We ran r2SCAN+rVV10 with HSE06 band edges on tetragonal BaO$_2$(001) contacted by hexagonal NbAu$_2$(11$\bar{2}$0) (remark: this method failed a lab check: a barrier's change between two metals on one substrate) and found that its electron barrier is 3.10 eV and its hole barrier is 0.76 eV.
When a Gd contact on AlGaSb$_2$(110) is calculated with r2SCAN with HSE06 band edges (remark: this method failed a lab check: a barrier's change between two contacts on one III–V crystal; this method failed a lab check: a barrier's change between two nitrides or other such compounds on Si or Ge; 4f levels left out), the electron barrier is 0.19 eV and the hole barrier is 0.66 eV.
We ran r2SCAN with HSE06 band edges on PtSi on GaP(110) (remark: this method failed a lab check: a barrier's change between two contacts on one III–V crystal; this method failed a lab check: a barrier's change between two nitrides or other such compounds on Si or Ge) and found that its electron barrier is 1.53 eV and its hole barrier is 0.71 eV.
Measurements on Al on CdSe find a Schottky barrier for electrons of 0.98 eV (evaporated film, capacitance measurements). When Al on CdSe(10-10) is calculated with r2SCAN with HSE06 band edges (remark: this method failed a lab check: a barrier's change between two contacts on one III–V crystal; this method failed a lab check: a barrier's change between two nitrides or other such compounds on Si or Ge), the electron barrier is -0.26 eV and the hole barrier is 1.68 eV.
We ran r2SCAN with HSE06 band edges on TiAl on Si(110) (remark: this method failed its lab check) and found that its electron barrier is 0.28 eV and its hole barrier is 0.84 eV.
When the a-TbYO$_3$/GaN heterojunction is calculated with r2SCAN with hybrid band edges (remark: a learned potential made the glass; this method failed a lab check: barrier for electrons; 4f levels left out), the electron barrier is 1.404 eV.
When interstitial O at the Y$_3$Si$_5$(0001)/Si(111) interface (1.3 x 10^14 cm^-2) is calculated with r²SCAN (remark: another sort of site lies lower; an idealized interface; this method failed its lab check), the electron barrier is 0.19 eV and the hole barrier is 0.59 eV.
We ran r2SCAN+rVV10 with HSE06 band edges on cubic ZnSe(110) contacted by trigonal PtSe$_2$(0001) (remark: this method failed a lab check: a barrier's change between two metals on one substrate) and found that its electron barrier is 1.02 eV and its hole barrier is 1.32 eV.
We ran r2SCAN+rVV10 with HSE06 band edges on a Mg(0001) contact to 1L ZrS$_2$ (remark: this method failed a lab check: a barrier's change between two contacts, against spectra) and found that its electron barrier is 0.339 eV and its hole barrier is 1.647 eV.
When perovskite YCrO$_3$(001) contacted by orthorhombic perovskite SrRuO$_3$(100) is calculated with r2SCAN+rVV10 with HSE06 band edges (remark: this method failed a lab check: a barrier's change between two metals on one substrate), the electron barrier is 2.79 eV and the hole barrier is 1.64 eV.
We ran r2SCAN with HSE06 band edges on a Li contact on c-BN(001) (remark: this method failed its lab check) and found that its electron barrier is 2.99 eV and its hole barrier is 2.79 eV.
We ran r2SCAN+rVV10 with HSE06 band edges on I4/mcm Fe2B(001) on P21/c La2SiO5(100) (remark: this method failed a lab check: a barrier's change between two metals on one substrate) and found that its electron barrier is 2.20 eV and its hole barrier is 4.05 eV.
Experimentally, WSi2 on Si has a Schottky barrier for electrons of 0.65 eV ((100) face, n-type Si, polycrystalline silicide) and a Schottky barrier for holes of 0.43 eV (p-type Si). We ran r2SCAN with HSE06 band edges on WSi2 on Si(110) (remark: this method failed its lab check) and found that its electron barrier is 0.57 eV and its hole barrier is 0.55 eV.
We ran r2SCAN+rVV10 with HSE06 band edges on trigonal BaZnO$_2$(0001) contacted by MAX-phase Ti$_2$AlN(0001) (remark: this method failed a lab check: a barrier's change between two metals on one substrate) and found that its electron barrier is 0.51 eV and its hole barrier is 3.47 eV.
We ran r2SCAN+rVV10 with HSE06 band edges on vacancy-ordered double perovskite Cs$_2$ZrCl$_6$(111) contacted by D03 Fe$_3$Al(111) (remark: this method failed a lab check: a barrier's change between two metals on one substrate) and found that its electron barrier is 0.58 eV and its hole barrier is 4.34 eV.
Experimentally, Pt2Si on SiC (α) has a Schottky barrier for electrons of 1.26 eV (n-type, polycrystalline silicide contact). When a Pt$_2$Si contact on 6H-SiC(000$\bar{1}$) is calculated with r2SCAN with HSE06 band edges (remark: this method failed its lab check), the electron barrier is 1.11 eV and the hole barrier is 1.80 eV.